Simulation summary

formula & symmetry & case & functional & magnitude of the Seebeck coefficient at an electron concentration of 10¹⁸ cm⁻³ in that model [μV K⁻¹] & DOS effective mass m*_d of electrons with HSE06 band energies [m_e] \\
\hline
ZnSiSb2 & I-42d & carriers: electrons & PBEsol, with HSE06's band energies & 330 & 0.56 \\